Q: What does r²SCAN+rVV10 give for the reaction HfCp2Me2 → Hf(C5H5)2Me* + Me* (HfCp2Me2 = bis(cyclopentadienyl)dimethylhafnium) at a full inhibitor layer of butanal (bound by butanal → C4H7O* + ½ H2; 4.0 per nm²) on W (110), bare (supercell area of 1.48 nm²) (remark: other bonds change too; the inhibitors move aside, over an unknown barrier)?
A: The reacting Hf–C bond distance at the saddle point is 2.83 Å and the reacting C–W bond distance at the saddle point is 2.49 Å.

Task: estimate the ωB97M(2)//PBE0-D3(BJ) result for the gas-phase reaction GeCl3(NiPr2) → GeCl3(NHiPr) + propene (remark: not checked against measurements).
Answer: single-step barrier height in enthalpy at 298 K 279.1 kJ mol⁻¹

Task: estimate the CCSD(T)//ωB97X-D3(BJ) result for the gas-phase dissociative ionization e⁻ + CH2(SiMe3)2 → (CH3)3SiCHSi(CH3)3 + H⁺ + 2 e⁻ (parent molecule: bis(trimethylsilyl)methane) (remark: not checked against measurements).
Answer: thermodynamic threshold energy at 0 K 17.79 eV

Task: estimate the r²SCAN on r²SCAN+rVV10 geometries result for one Kr atom in Si₄₀O₄₀N₁₈C₁₀H₁₄ model of amorphous SiOCN with 11 at.% hydrogen (one cell's bottleneck, ring composition 8 Si, 1 C, 2 N, 5 O, center 2.12 Å from the nearest unperturbed host atom, shortest guest–host distance 2.40 Å (Kr–H)) (remark: not checked against measurements; the glass is a bond-switching model).
Answer: gas permeation barrier, taken as the maximum insertion energy along the easiest path through the glass with respect to the free gas 1.11 eV and diffusion barrier (highest point on the lowest-barrier path through the glass, relative to the lowest-energy site) 1.11 eV

Task: estimate the r²SCAN result for a Zn atom (bonded to 5 O; 3.13 Å from the defect) at interstitial H (charge -1; as a hydroxyl; nearest metals Ga at 2.3 Å, In at 2.7 Å, In at 2.7 Å, Zn at 3.1 Å and In at 3.2 Å) in amorphous oxide with a metal composition of In:Ga:Zn = 3:1:2 (remark: not checked against measurements; a learned potential made the glass; metals trap two of the electrons, and in HSE06 such forms are almost never as stable as charge +1; includes a lasting rearrangement of the glass; without the cell's charged background, about 0.2 eV higher per unit of positive charge; with the core hole its sign may differ).
Answer: initial-state Zn 1s core-level shift (CLS) from the mean Zn binding energy in the defect-free film -0.15 eV and initial-state chemical shift of the Zn 1s XPS binding energy from the same atom's defect-free value -0.07 eV

Q: What does r²SCAN+rVV10 give for MoO2Cl2 adsorbed on a full inhibitor layer of (dimethylamino)trimethylsilane (bound by SiMe3(NMe2) → SiC3H9* + C2H6N*; 0.8 per nm²) on bare a-HfO₂ (supercell area of 1.19 nm²) (remark: one patch of a glass that a learned potential made)?
A: The minimum Cl(molecule)–Hf(surface) distance is 2.72 Å, the minimum O(molecule)–Hf(surface) distance is 2.28 Å, the minimum Mo(molecule)–O(surface) distance is 1.94 Å, the z-position of the precursor Mo relative to the top heavy atom of the undisturbed layer is -1.7 Å and the total Bader charge of the adsorbed molecule is -0.27 e.

Q: What does scalar-relativistic r²SCAN give for a pair of neutral Mg and Br atoms in vacuum (lowest state found, φ defined by V(r) = (Z_1Z_2e²/4πε_0r)φ(r)) (remark: not checked against measurements)?
A: The screening function Φ(R = 0.2 Å) is 0.266, the screening function Φ(R = 0.25 Å) is 0.209, the screening function Φ(R = 0.3 Å) is 0.164, the screening function Φ(R = 0.35 Å) is 0.130, the screening function Φ(R = 0.4 Å) is 0.105 and the screening function Φ(R = 0.45 Å) is 0.0859.

Q: What does harmonic transition-state theory on r²SCAN+rVV10//rev-vdW-DF2 give for the reaction CH3N* → CH3* + N* on Mo/N-terminated β-Mo2N(001) (remark: the same calculation in rev-vdW-DF2 missed its lab check on barriers)?
A: The log10 of the rate constant of the forward reaction in s⁻¹ at 200 °C is 2.4, the log10 of the rate constant of the forward reaction in s⁻¹ at 300 °C is 4.2, the log10 of the rate constant of the forward reaction in s⁻¹ at 400 °C is 5.5 and the log10 kb (s⁻¹ per site, unit coverages) at 300 °C is -0.2.

Task: estimate the CCSD(T)//PBE0-D3(BJ) result for the gas-phase reaction Al(EtCp)(CH3)2 → AlH(CH3)2 + cyclo[C(CHCH3)CHCHCHCH] (remark: the same calculation in ωB97M-V missed its lab check).
Answer: enthalpy of reaction at 298 K 169.0 kJ mol⁻¹

Q: What does r²SCAN+rVV10 give for pseudomorphic Ta/Mo(110) (3-layer film)?
A: The surface work function is 5.15 eV, the minimum first-layer–substrate Mo distance is 2.79 Å, the q_Bader per atom (first layer) is 0.16 e, the abs(μ_spin) per atom (Hirshfeld, top layer) is 0.00 Bohr magnetons and the εd − EF (top layer) is 1.29 eV.

Q: What does HSE06 on r²SCAN geometries give for a Ga atom (bonded to 5 O; to 4 O without the defect; 3.42 Å from the defect) at an O vacancy (charge 0; the missing O was bonded to 3 Ga; nearest metals Ga at 1.2 Å, Ga at 1.9 Å, Ga at 2.5 Å, Ga at 3.3 Å and Ga at 3.4 Å) in amorphous Ga₂O₃ (remark: such values missed their lab check; a learned potential made the glass; includes a lasting rearrangement of the glass)?
A: The C_Q(⁷¹Ga) is -26.1 MHz.

Task: estimate the HSE06 on r²SCAN+rVV10 geometries result for Hf₀.₅Zr₀.₅O₂ with the monoclinic P21/c structure and 6.25% cationic substitution by Si (relaxed lattice parameters and positions (zero stress), one Hf₁₅Zr₁₅Si₂O₆₄ SQS, no configurational averaging) (remark: not checked against measurements).
Answer: highest occupied electronic level measured from that of the polar Pca2_1 structure, with energies lined up at the anions -0.03 eV and conduction-band-minimum shift from the polar Pca21 phase's value, anion-aligned -0.07 eV

Q: What does r²SCAN give for an O atom (bonded to 4 Zn; 2.82 Å from the defect) at an O vacancy (charge 0; the missing O was bonded to 1 In and 3 Zn; nearest metals Zn at 1.5 Å, Zn at 1.7 Å, Zn at 1.7 Å, Zn at 2.7 Å and In at 3.0 Å) in amorphous In-Zn oxide (In:Zn = 1:1) (remark: such values missed their lab check; a learned potential made the glass; it may ionize in a larger cell; includes a lasting rearrangement of the glass)?
A: The C_Q (e²qQ/h) of ¹⁷O is -2.06 MHz and the EFG tensor asymmetry is 0.66.

Task: estimate the GGA-PBEsol result for the band of the bend of SiH bonded to Cl and two Si (mixed with the wag of SiH2 bonded to two Si; the lower in wavenumber of 2 such; one mode per cell) at the reacting site before the step Cl* + H* → HCl(g) (with one atom from each of two neighbouring top atoms that aren't dimerised (SiH-Cl and SiH-H); each site atom also has an outer H) on otherwise H-terminated Si(001)-2×1 (simulation cell of 2.4 nm²) (remark: not checked against measurements).
Answer: surface-normal component of the infrared intensity per cell 0.0 km/mol

Q: What does GGA-PBEsol give for Al₀.₆₇Sc₀.₃₃N in the sodium chloride structure with Zn occupying 6.25% of the cation positions and 2.08% of the N positions left vacant to balance the charge (relaxed lattice parameters and positions (zero stress), one Al₂₉Sc₁₆Zn₃N₄₇ SQS, no configurational averaging) (remark: the same calculation in r2SCAN+rVV10 missed its lab check)?
A: The total energy difference with respect to the wurtzite phase is 31.9 meV per formula unit.

Task: estimate the PBEsol + Boltzmann transport result for L12 TaIr₃ (remark: the same calculation in r2SCAN missed its lab check).
Answer: resistivity due to electron-phonon scattering at 295 K 7.86 uOhm cm, resistivity due to electron-phonon scattering at 373 K 10.2 uOhm cm and resistivity due to electron-phonon scattering at 673 K 19.0 uOhm cm

Task: estimate the ωB97M-V//ωB97X-D3(BJ) result for the fragmentation of gas-phase SnH₂(PH₃)⁺ to PH₃⁺ and neutral SnH₂ (remark: not checked against measurements).
Answer: dissociation energy (T = 0 K) 2.93 eV

Task: estimate the r²SCAN+rVV10 result for vacancy-compensated Cd-doped Pca2₁ Hf₀.₅Zr₀.₅O₂, Cd on 9.38% of cation sites and vacancies on 4.69% of O sites (relaxed lattice parameters and positions (zero stress), one Zr₁₅Hf₁₄Cd₃O₆₁ SQS, no configurational averaging) (remark: not checked against measurements; the polar phase is strongly distorted; a more distorted form of the stress-free polar phase is lower).
Answer: VRH bulk modulus 201 GPa and shear modulus (Voigt–Reuss–Hill average) 77 GPa

Q: What does HSE give for H_Te in 2H-MoTe₂ (remark: this method missed its lab check)?
A: The trap level Et − Ev (+1/0) is 0.22 eV, the trap depth Ec − Et (+1/0) is 0.98 eV, the trap level Et − Ev (0/−1) is 0.71 eV and the trap depth Ec − Et (0/−1) is 0.50 eV.

Q: What does GGA-PBEsol give for (Y, F) co-doped rutile TiO₂ with 1 Y replacing Ti and 1 F replacing O in 8 formula units (lowest-energy configuration found, relaxed at zero stress, space group Cm, ideal rutile axes a ≤ b, single domain, clamped, 0 K) (remark: the same calculation in r2SCAN+rVV10 missed its lab check; undoped rutile TiO2 comes out much too soft)?
A: The dielectric constant along c between fields of ±1 MV/cm is 60.9, the ΔPc at 1 MV/cm (E ∥ c, stiffer sense) is 5.29 μC cm⁻², the U_stored (1 MV/cm, E ∥ c, stiffer polarity) is 2.63 J/cm³, the dielectric polarization induced by a c-axis bias of 1 MV/cm of the softer polarity is 5.32 μC cm⁻² and the dielectric energy storage density at 1 MV/cm along the more polarizable of the +c and −c directions is 2.64 J/cm³.

Task: estimate the scalar-relativistic r²SCAN result for a pair of neutral Be and Cs atoms in vacuum (for the lowest state found, signed by the polarity of the cesium end).
Answer: electric dipole moment at an internuclear distance of 0.125 Å 2.19 D, electric dipole moment at an internuclear distance of 0.15 Å 2.46 D, electric dipole moment at an internuclear distance of 0.2 Å 2.40 D, electric dipole moment at an internuclear distance of 0.25 Å 2.40 D, electric dipole moment at an internuclear distance of 0.3 Å 2.63 D and electric dipole moment at an internuclear distance of 0.35 Å 2.70 D

Q: What does r²SCAN-D4//ωB97X-D3(BJ) give for the CH₃⁺ + CHF + 2e⁻ fragmentation channel of gas-phase CH₃CHF under electron impact (parent molecule: 1-fluoroethyl radical) (remark: not checked against measurements)?
A: The thermodynamic threshold energy at 0 K is 14.03 eV.

Q: What does HSE give for V_O in alpha-quartz SiO₂ (charge +1, spin 1/2, about C1 symmetry, nucleus: O with 2 Si at 1.61 to 1.62 Å, 1.62 Å from the atom with the most spin, the highest in isotropic coupling's size of 3 such) (remark: this charge is never the stable one)?
A: The ¹⁷O HFC principal value Aii (lowest in magnitude) is -86.1 MHz, the principal component of A(¹⁷O) with the second-largest magnitude is -87.1 MHz, the principal component of A(¹⁷O) with the largest absolute value is -111 MHz and the A_iso^core(¹⁷O) is 4.68 MHz.

Task: estimate the B2GP-PLYP-D3(BJ)//ωB97X-D3(BJ) result for gaseous Si(O)HMe (name: hydrido(methyl)oxosilicon) (remark: not checked against measurements; the ion is at best metastable).
Answer: adiabatic IE 9.98 eV